First-principles data

Crystal; Case; Method; Remark; Result
a-InGaZnO (In:Ga:Zn = 1:2:1); "O atom (bonded to 2 In and 2 Zn; 3.31 Å from the defect) at an O vacancy holding one H (charge +1; as H on metal; the missing O was bonded to 1 In and 2 Ga; nearest metals Ga at 1.6 Å, Ga at 2.8 Å, In at 2.8 Å, In at 2.9 Å and Zn at 3.2 Å)"; DFT-r2SCAN; "such values missed their lab check; a learned potential made the glass"; "C_Q(¹⁷O) -2.14 MHz; quadrupolar asymmetry parameter η_Q 0.30"
indium zinc oxide (amorphous, 1 In per 1 Zn); "O atom (bonded to 4 Zn; 3.40 Å from the defect) at an O vacancy with one H 2.3 Å away (charge -1; as H on metal; the missing O was bonded to 1 In and 3 Zn; the metals nearest to the vacant site are In at 1.9 Å, Zn at 2.0 Å, Zn at 2.2 Å, Zn at 2.2 Å and In at 3.0 Å)"; LAK on r²SCAN geometries; "such values missed their lab check; a learned potential made the glass; it may ionize in a larger cell; metals trap two of the electrons, and in HSE06 such forms are almost never as stable as charge +1"; C_Q(¹⁷O) 2.75 MHz
gallium zinc oxide (amorphous, 1 Ga per 1 Zn); "O atom (bonded to 1 Ga and 2 Zn; 3.21 Å from the defect) at interstitial H (charge -1; as H on metal; nearest metals Ga at 1.6 Å, Zn at 1.7 Å, Zn at 2.7 Å, Ga at 2.7 Å and Ga at 3.2 Å)"; LAK on r²SCAN geometries; "such values missed their lab check; a learned potential made the glass; usually not the lowest form at this charge; includes a lasting rearrangement of the glass"; C_Q(¹⁷O) 5.13 MHz
a-InGaZnO (In:Ga:Zn = 2:3:1); "O atom (bonded to 2 In and 1 Ga; 2.99 Å from the defect) at an O vacancy holding one H (charge +1; as H on metal; the missing O was bonded to 2 In and 1 Ga; nearest metals Ga at 1.9 Å, In at 1.9 Å, In at 2.5 Å, Ga at 2.9 Å and Zn at 3.0 Å)"; HSE06 on r²SCAN geometries; "such values missed their lab check; a learned potential made the glass"; C_Q(¹⁷O) 4.51 MHz
amorphous In-Zn oxide (In:Zn = 5:1); O atom (bonded to 3 In and 1 Zn at 2.04 to 2.22 Å), defect-free, quenched sample 5; LAK on r²SCAN geometries; "such values missed their lab check; a learned potential made the glass; the sign means little, as η is near 1"; C_Q(¹⁷O) 2.13 MHz
amorphous Ga-Zn oxide (Ga:Zn = 2:1); "O atom (bonded to 3 Ga; 2.61 Å from the defect) at an O vacancy (charge 0; the missing O was bonded to 2 Ga and 1 Zn; nearest metals Ga at 1.2 Å, Ga at 1.5 Å, Zn at 2.7 Å, Ga at 3.5 Å and Zn at 3.6 Å)"; DFT-r2SCAN; "such values missed their lab check; a learned potential made the glass; includes a lasting rearrangement of the glass"; "C_Q(¹⁷O) 5.46 MHz; quadrupolar asymmetry parameter η_Q 0.75"
amorphous In-Zn oxide (In:Zn = 1:5); "O atom (bonded to 4 Zn; 3.17 Å from the defect) at an O vacancy holding one H (charge -1; as H on metal; the missing O was bonded to 4 Zn; nearest metals Zn at 1.7 Å, Zn at 1.8 Å, Zn at 1.9 Å, Zn at 2.1 Å and Zn at 3.2 Å)"; HSE06 on r²SCAN geometries; "such values missed their lab check; a learned potential made the glass; it may ionize in a larger cell; metals trap two of the electrons, and in HSE06 such forms are almost never as stable as charge +1; the sign means little, as η is near 1"; C_Q(¹⁷O) -1.53 MHz
a-InGaZnO (In:Ga:Zn = 1:3:6); "O atom (bonded to 3 In and 1 Zn; 3.84 Å from the defect) at an O vacancy holding one H (charge +1; as H on metal; the missing O was bonded to 1 Ga and 3 Zn; nearest metals Zn at 1.7 Å, Zn at 2.1 Å, Ga at 2.7 Å, Zn at 2.7 Å and Ga at 3.5 Å)"; HSE06 on r²SCAN geometries; "such values missed their lab check; a learned potential made the glass"; C_Q(¹⁷O) 4.82 MHz
a-InGaZnO (In:Ga:Zn = 10:1:1); "O atom (bonded to 2 In, 1 Ga and 1 Zn; 3.33 Å from the defect) at an O vacancy holding two H (charge +2; as one H on metal and a hydroxyl; the missing O was bonded to 3 In and 1 Ga; nearest metals Ga at 1.8 Å, In at 2.2 Å, In at 2.5 Å, In at 2.8 Å and In at 3.6 Å)"; LAK on r²SCAN geometries; "such values missed their lab check; a learned potential made the glass; includes a lasting rearrangement of the glass"; C_Q(¹⁷O) 1.74 MHz
gallium zinc oxide (amorphous, 5 Ga per 1 Zn); O atom (bonded to 3 Ga at 1.82 to 2.19 Å), pristine structure from quench run 6; LAK on r²SCAN geometries; "such values missed their lab check; a learned potential made the glass"; C_Q(¹⁷O) 3.71 MHz
gallium zinc oxide (amorphous, 1 Ga per 2 Zn); O atom (bonded to 1 Ga and 2 Zn at 1.81 to 1.90 Å) (the higher in coupling of 2 such), pristine structure from quench run 7; LAK on r²SCAN geometries; "such values missed their lab check; a learned potential made the glass"; C_Q(¹⁷O) 4.88 MHz
amorphous In-Zn oxide (In:Zn = 1:3); "O atom (bonded to 2 In and 2 Zn; 3.50 Å from the defect) at an O vacancy (charge 0; the missing O was bonded to 3 In and 1 Zn; nearest metals In at 1.8 Å, In at 2.0 Å, Zn at 2.5 Å, In at 2.7 Å and In at 3.5 Å)"; DFT-r2SCAN; "such values missed their lab check; a learned potential made the glass; it may ionize in a larger cell"; "C_Q(¹⁷O) -1.60 MHz; quadrupolar asymmetry parameter η_Q 0.64"